First-principles data

Task: estimate the TM result for a Fe dopant on a Mn site in Ni9PdMn2 (P4/mmm) (25% Fe).
Answer: density of states within about 0.4 eV of the Fermi energy 1.022 states/eV per atom, spin polarisation in the vicinity of the Fermi level -31.47 %, net magnetic moment of the simulation cell (spin only) 24.93 Bohr magnetons and maximum local spin moment 3.330 Bohr magnetons

Task: estimate the HSE12s result for an Al dopant on a Ga site in orthorhombic Ga2Se3 (1 in 18).
Answer: computed max. energy gap near EF 1.703 eV and computed occupied-unoccupied gap 1.703 eV
In experiments on undoped Ga2Se3 (β, Cc), the band gap is 1.96 eV (300 K, indirect, electroabsorption).